Calculated properties

We ran RPBE on a (010) slab of GaCo5Mn6 [Cmmm] and found that its DFT-RPBE adsorption energy E_ads of H is -0.65 eV, its DFT-RPBE adsorption energy E_ads of N is -1.01 eV and its ΔE_H* − ΔE_N* (RPBE) is 0.362 eV.
When a (112) slab of Cd2Au4Na [I4/mmm] is calculated with DFT-r2SCAN, the E_surf is 0.72 J/m2.
When LaGaTe2 [P21/m] is calculated with r2SCAN+rVV10, the B_0 is 51 GPa.
We ran DFT-r2SCAN on a (110) slab of Zr3Te [I-4] and found that its work function φ is 3.22 eV.
When Sn18GaZr30Si5 [R-3m] is calculated with DFT-r2SCAN, the B_0 is 117 GPa.
We ran DFT (LDA) on Hf8SbTe7Se32 [C2/m] and found that its modulus of rigidity is 21 GPa and its E-modulus is 54 GPa.
When Ge3As2Se6 [R-3m] is calculated with r2SCAN+rVV10, the mean atomic volume is 22.4 A^3/atom.
When Nd2SiP [Cmcm] is calculated with DFT-HSE06, the mass per unit volume is 5.76 g/cc and the energy relative to competing phases is 6 meV atom⁻¹.